Simulation summary

cubic Y2O3, O-O pair (O_{i}–O_{i}), charge -2, C1 symmetry, local vibrational mode: the highest of 4, mainly a stretch of O-O
functional: r2SCAN meta-GGA
remark: its lab check passed, but had no case like this
harmonic wavenumber: 900 cm^-1
harmonic frequency with ¹⁸O replacing ¹⁶O at both O sites of the defect: 877 cm^-1
ω_harm (¹⁶O → ¹⁸O at an O 1.48 Å from the defect O): 873 cm^-1

the aqueous oxidation of the Al-P bond of AlCl2(H2O)-PH2 (a cluster model of AlP) by Br2, 3 further explicit waters, etchant at 1 mol/L, multistep oxidation
functional: PBE0-D3(BJ)/SMD//B3LYP-D4
remark: this method missed its lab check; rough, as its top isn't a saddle; the metal has fewer neighbors than in many solids, so may react far more easily than its film; the metal may hold too few waters; ωB97M-V's barriers on metals are below measured ones
Gibbs free energy barrier at 25 °C (largest rise from the reactants or any preceding minimum): 8.6 kJ mol⁻¹
log10 of the Eyring rate constant per bond (s⁻¹) at 25 °C and 1 M etchant: 11.3

diamond cubic Si (space group Fd-3m), Se-Ge pair (SeSi–GeSi), charge +1, spin 1/2, about C3v symmetry, nucleus: Si with 4 Si at 2.35 to 2.36 Å, 5.78 Å from the atom with the most spin, mean of 3 alike
functional: r2SCAN on HSE06 geometries
remark: probably depends on the cell's size
Voronoi spin population of the atom: 0.008 electrons

NiSi(010) surface step CH3CCH2(ad) → CH3CCH(ad) + H(ad) (Ni/Si-terminated, cell edges b < a < c)
functional: r2SCAN+rVV10//rev-vdW-DF2
remark: the same calculation in rev-vdW-DF2 missed its lab check
forward activation barrier from the adsorbed reactant: 0.70 eV